[DFT-r2SCAN] Ru (P63/mmc), bound vacancy–chlorine pair, equilibrated vacancies, P_Cl2 = 1 bar, provided no compound phase forms (remark: not checked against measurements): log10 of the chlorine solubility (atoms per host atom) at 100 °C = -53.6, log10 of the chlorine solubility (atoms per host atom) at 400 °C = -31.5, log10 of the chlorine solubility (atoms per host atom) at 800 °C = -21.2
[LAK on r2SCAN geometries] amorphous InGaZnO4 of low density (4.75 g/cm³), Zn atom (bonded to 4 O; 2.89 Å from the defect) at interstitial H (charge -1; as a hydroxyl; nearest metals Ga at 2.5 Å, Zn at 2.5 Å, Ga at 2.9 Å, Zn at 2.9 Å and Zn at 3.2 Å) (remark: such values missed their lab check; a learned potential made the glass; metals trap two of the electrons, and in HSE06 such forms are almost never as stable as charge +1; includes a lasting rearrangement of the glass): zinc-67 quadrupolar coupling C_Q = 21.5 MHz
[r2SCAN+rVV10] initially bare rutile TiO2(110), after replacing 5.2 O per nm² by 2 F each, 1.15 nm² cell (remark: sensitive to the slab's thickness): mean net atomic charge (Bader) of added F with 1 Ti neighbors = -0.57 e, average F-Ti distance for added F with 1 bonded Ti neighbors = 1.745 Å
[HSE06-D3(BJ)//r2SCAN+rVV10] clean GaSb (110), reaction N (adatom) + Sb (top layer) → N (top layer) + Sb (adatom) (an adatom's exchange into the top layer), surface supercell of 1.58 nm² (remark: not checked against measurements; other bonds change too): barrier height = 0.60 eV, reverse barrier = 0.23 eV
[r2SCAN+rVV10] SiPh(OMe)3 adsorbed on α-cristobalite SiO2(101) with 4.9 single silanols per nm², molecular adsorption, coverage 0.61 nm⁻²: adsorbate net charge from Bader analysis = 0.07 e, E_vac(after adsorption) − E_vac(before adsorption) = -0.99 eV
[a collision-limit estimate on PBE0-D3(BJ)] gas-phase reaction PMe2(vinyl) → PMe2 + vinyl (remark: not checked against measurements): log10(k∞,max/s⁻¹) at 200 °C = -18.0, log10(k∞,max/s⁻¹) at 300 °C = -11.6, log10(k∞,max/s⁻¹) at 400 °C = -7.0
[rev-vdW-DF2] the reaction CH2CHCH2* → CH2CHCH* + H* on Si-terminated CoSi2(111) precovered with 16.1 Si per nm², 1.12 nm² cell (remark: not checked against measurements): reaction energy with each species adsorbed separately = 0.20 eV
[ωB97M-V/SMD//B3LYP-D4] the aqueous cleavage of the Si-O bond of Si(OH)2F-OSi(OH)3 (a cluster model of SiO2) by HF with H3PO4, 3 further explicit waters, etchant at 1 mol/L, its parts already together, associative path (remark: this method missed its lab check): electronic energy of the entrance-channel complex relative to the separated-reactant asymptote = -57.5 kJ/mol, electronic energy of TS1 (Si–F bond formation and H transfer) relative to the separated reactants = -38.6 kJ/mol, electronic energy change from the separated reactants to the first intermediate (adduct) = -61.2 kJ/mol, electronic energy of the second saddle point (H transfer) relative to the separated-reactant asymptote = -36.8 kJ/mol, Eel(INT2, adduct) − Eel(separated reactants) = -43.6 kJ/mol, relative electronic energy of TS3 (Si-O scission, separated reactants set to zero) = -47.2 kJ/mol
[harmonic transition-state theory on RPBE//rev-vdW-DF2] dissociation step cyclo[CH2CHCHCHCHCH]_ads → C6H6_ads + H_ads on the Mo(321) slab: log10 kf(200 °C) in s⁻¹ = 11.1, log10 kf(300 °C) in s⁻¹ = 11.5, log10 kf(400 °C) in s⁻¹ = 11.8, log10 kb (s⁻¹ per site, unit coverages) at 300 °C = 5.0
[ωB97M-V//ωB97X-D3(BJ)] gas-phase dissociation GeCl3(NMe2)⁺ → GeCl3⁺ + NMe2 (remark: not checked against measurements): 0 K dissociation energy = 3.07 eV
[ωB97M-V//ωB97X-D3(BJ)] gaseous MgClBr, name: bromochloromagnesium: Mg 3s weight in the excess-electron MO of the relaxed anion = 62 %, Br 4p weight in the excess-electron MO of the relaxed anion = 8 %, Cl 3p weight in the excess-electron MO of the relaxed anion = 6 %, share of the attached electron's orbital in the relaxed anion not accounted for by the isolated atoms' occupied shells = 21 %, r_rms (added-electron orbital, anion at its optimized geometry) = 2.4 Å
[r2SCAN+rVV10] freestanding HfO2 membrane with (111) faces and 5 cation layers, derived from the monoclinic P21/c polymorph, 1 HCl adsorbed on each surface per 49 Å² cell (remark: not checked against measurements): longitudinal surface stress along the 7.26 Å edge of the surface cell (negative if compressive) = 4.30 N/m, transverse surface stress (90° to the 7.26 Å cell axis, tensile > 0) = 0.96 N/m, absolute off-diagonal component of the surface stress tensor, with one axis along the 7.26 Å cell edge = 1.07 N/m
[r2SCAN + Boltzmann transport with a constant relaxation time] intermetallic La2Zn5Pb (Cmcm), r²SCAN geometry, a < c < b setting (remark: this method missed its lab check on Hall coefficients for a constant mean free path; a component's sign depends on the scattering that is assumed; so anisotropic that a polycrystal's value can lie far from the mean): low-field Hall coefficient R0 for H ∥ a at T = 295 K = -9.03 ×10⁻¹⁰ m³/C, initial slope dρ_H/dB of the ordinary Hall resistivity for B ∥ b at 295 K (negative if electron-like) = 0.077 ×10⁻¹⁰ m³/C, normal Hall coefficient at 295 K in a weak magnetic field parallel to c (negative for n-type conduction) = 6.25 ×10⁻¹⁰ m³/C, 295 K ordinary Hall coeff. (low field, avg. over directions, − for electrons, + for holes) = -0.901 ×10⁻¹⁰ m³/C
[rev-vdW-DF2//r2SCAN+rVV10] benzotriazole adsorbed on bare monoclinic WO3(001), molecular adsorption, coverage 0.92 nm⁻²: Ead (negative values indicate attraction to the surface) = -1.33 eV
[DFT-HSE06] O vacancy with added H near the interface of SiO2 on the polar faces of GaN, 0.7 Å from the Ga-face GaN (0001) interface (interface 1) into the amorphous SiO2 (remark: one site in one model; the passivant doesn't stay bonded at the defect): net spin moment of the cell at charge +3 = 0.00 Bohr magnetons, shortest bond length of the H atom, to O, charge state +3 = 0.970 Å, IAO charge of the H atom, charge state +3 = 0.42 e
[HSE06 on r2SCAN+rVV10 geometries] layered hexagonal phase of GaN with a lutetium cation fraction of 16.7%, constrained to stay flat, in-plane lattice fixed to that of wurtzite (0001) at +3% biaxial strain, one Ga40Lu8N48 special quasirandom structure (remark: this method missed its lab check): calculated VBM–CBM gap (counting any defect levels) = 2.51 eV
[DFT-HSE06] 4H-SiC (P63mc), Co on Si's site, 4H polytype, charge -2, spin 3/2, on the hexagonal site of Si, about C3v symmetry, nucleus: Si with 4 C at 1.82 to 1.91 Å, 3.07 Å from the atom with the most spin, mean of 6 alike (remark: the isotropic part lacks core polarization): smallest-magnitude principal value of the ²⁹Si hyperfine tensor = -2.27 MHz, ²⁹Si A-tensor principal component of second-largest magnitude = -2.63 MHz, largest-magnitude principal component of A(²⁹Si) = -3.63 MHz
[DFT-r2SCAN] Al (Fm-3m), interstitial H, 108-atom host supercell: partial charge on hydrogen from Bader analysis = -1.17 e, nearest H–Al separation = 1.85 Å, CN(H) = 4, trace of the relaxation volume tensor = 4.2 Å3, mean diagonal elastic dipole component (P11 + P22 + P33)/3 = 2.4 eV
[PBEsol on rescaled r2SCAN geometries] intermetallic IrAl (Pm-3m), free-standing (110) slab, 0.64 nm thick,, 3 atomic planes, ordered array of 7.9 N adatoms per nm² on the upper surface, at 300 K, current flow in the [1-10] direction (remark: not checked against measurements): ballistic conductance per unit width = 5.70 G₀/nm, G_ballistic/A = 0.696 ×10¹⁵ S/m², (G_bal/A)/(G_bal/A)_bulk = 2.17, fraction of bulk conductivity at the same constant scattering time = 1.11, G_bal/G_bal,clean along the same crystal direction = 0.805
[DFT-r2SCAN] aluminum oxide (Al2O3) (R-3c), mode I cleavage on (0001), corundum phase (remark: this method missed its lab check; leaves out plastic flow and lattice trapping): Griffith critical stress intensity factor K_Ic = 1.30 MPa m^0.5
[ωB97X-D3(BJ)] gaseous LuI2⁻, singlet, anion of: lutetium diiodide: zero-point vibrational energy = 0.021 eV
[r2SCAN with semicore states] amorphous In-Ga-Zn oxide (In:Ga:Zn = 1:3:2), O atom (bonded to 2 Ga and 1 Zn at 1.83 to 1.96 Å) (the lower in coupling of 2 such), defect-free, quenched sample 7 (remark: such values missed their lab check; a learned potential made the glass): ¹⁷O quadrupole coupling constant (C_Q) = 4.51 MHz
[B2GP-PLYP-D3(BJ)//ωB97X-D3(BJ)] dissociative (e,2e) ionization of gas-phase SnF4(AsH3) to AsH3⁺ and neutral SnF4 (remark: not checked against measurements): thermochemical reaction threshold ΔE(0 K) = 10.16 eV
[dielectric-dependent range-separated hybrid r2SCAN] palladium atom replacing tungsten in a free-standing 2H-WS2 monolayer (remark: an unsure charge correction; such values missed their lab check): (-/2-) CTL above the VBM = 3.01 eV, (-/2-) CTL below the CBM = -0.08 eV, (-1/-2) transition level referenced to vacuum = -3.42 eV